Calculated properties

With PET-OMat-S (machine-learned potential), we obtain for BaSrMgLaTe4 in P2/m, no. 10 a ΔHf of -1.43 eV per atom.

With PBEsol, we obtain for Ca2MgAu2 in Immm a volumetric mass density of 6.960 g/cm³, a nearest-neighbor distance averaged over all atoms of 2.909 Å, a cell length a of 4.343 Å, a length of lattice vector b of 6.276 Å, a unit-cell parameter c of 8.724 Å and a ⟨d⟩ from the Au site to its 3 NNs of 2.793 Å.

Calculations on NaLiZnO2 in P3m1 (-1.2% uniaxial strain along [0001]) with PBEsol yield an electron band mass of 0.27 m_e.

With v2-sregTM, we obtain for K2NiF4-type Sr2MoO4 a near-Fermi-level density of states (DOS, window half-width ≈ 0.2 eV) of 0.360 states/eV per atom.